First-principles data

MoRu₂Ni, (100) film, about 8 Å thick ({11-20} on the underlying hexagonal axes) by HSE06 hybrid DFT → calculated band gap 0.0 eV
monoclinic CuSnSbSe₃ (#11), (010) slab, 10.0 Å film by r2SCAN meta-GGA → calculated band gap 0.6 eV